Formula, Symmetry, System, Functional, Remark, Result
"InGaZnO4 (amorphous, bare surface)", -, "surface Ga atom (bonded to 4 O, and to N of the adsorbate; 2.0 Å below the adsorbate-free surface's top heavy atom) beside intact adsorbed Sn(NMe2)4, coverage 0.86 per nm²", r²SCAN on r²SCAN+rVV10 geometries, "one small patch, and a learned potential made the glass", Ga Bader charge (ground state) 1.90 e; Bader charge of Ga with the core hole (hole charge included) 2.27 e
monoclinic gallium(III) oxide, -, "vacancy–sulfur defect pair (VO–SO), charge 0, on the O site with 3 Ga at 1.84 to 1.94 Å", DFT (r2SCAN), -, net Bader charge of one gallium atom located 1.1 Å from the centre of the defect 1.13 e; net Bader charge of one gallium atom located 2.2 Å from the centre of the defect 1.40 e; net Bader charge of one gallium atom located 2.5 Å from the centre of the defect 1.89 e; net Bader charge of one oxygen atom located 2.6 Å from the centre of the defect -1.30 e; net Bader charge of one oxygen atom located 3.1 Å from the centre of the defect -1.29 e; net Bader charge of one oxygen atom located 3.2 Å from the centre of the defect -1.29 e
zinc-blende gallium arsenide, -, "vacancy–silicon defect pair (VGa–SiAs), charge -2, atom: Ga with 1 Si at 2.40 Å and 3 As at 2.45 to 2.50 Å, 2.4 Å from the defect", DFT (r2SCAN), -, net Bader charge on Ga in the ground state 0.51 e; shift in the QTAIM atomic charge of Ga from its value in the defect-free crystal -0.16 e
wurtzite gallium nitride, #186, "fluorine–oxygen defect pair (F_i–O_N), charge 0", DFT (r2SCAN), -, net Bader charge of one gallium atom located 3.2 Å from the centre of the defect 1.61 e; net Bader charge of one nitrogen atom located 3.4 Å from the centre of the defect -1.60 e; net Bader charge of one gallium atom located 3.6 Å from the centre of the defect 1.63 e; net Bader charge of one nitrogen atom located 3.8 Å from the centre of the defect -1.61 e; net Bader charge of one nitrogen atom located 3.9 Å from the centre of the defect -1.62 e